First-principles data

Crystal; Symmetry; System; observed; Theory; Remark; Result
germanium(II) selenide; -; 2D sheet, strained -3% along both in-plane axes; -; PET-OMat-S (machine-learned potential); doubtful: it relaxed to a cell whose proportions differ from the given one's by over 8%; "ΔE vs. the undeformed cell 13.55 meV atom⁻¹; average in-plane stress (tensile positive) -1.864 N/m"
C2 Nb1 Si1; #115; -; -; RPBE; -; E_form 0.20 eV atom⁻¹
divanadium pentoxide; #15; keeping the Nb₂O₅ lattice; unstrained V2O5 (Pmmn): band gap 2.1 eV; HSE; -; calculated E_gap 3.55 eV
La3 N3 O4 Si2; #71; (001) biaxial strain, ε = +2.25%; -; GGA-PBE; -; average electron effective mass 0.51 m0
ordered Mn₂Ga₀.₅Al₀.₅C₂; #12; -; -; GGA-PBE; not the ground state; E_form 0.28 eV atom⁻¹
ordered In₀.₅Ga₀.₅Sb; #156; -; -; MACE-MPA-0 (machine-learned potential); -; elastic stiffness constant C44 17.98 GPa
BaCuSnO4; I4mm; -; -; GGA-PBEsol; -; atomic volume 13.6 A^3/atom
ordered Al₀.₅Ga₀.₅P; #156; (0001) biaxial strain, ε = -2%; -; PET-MAD-S 1.6 (machine-learned potential); -; atomic volume 19.8 A^3/atom